Calculated properties

[PET-OMat-S (machine-learned potential)] MnPt₃Ni₄ (P4/mmm), -0.5% equibiaxial strain in (001) (remark: not the ground state): strain energy per atom = 0.442 meV atom⁻¹, average in-plane stress (tensile positive) = -1.109 GPa